With r2SCAN, we obtain for a neutral Bi interstitial in Bi1 Cl6 Cs1 Mn1 (No. 149) (simulation box of 27 atoms) a M_tot per cell of 14 Bohr magnetons and a highest spin moment of any atom of 4.507 Bohr magnetons.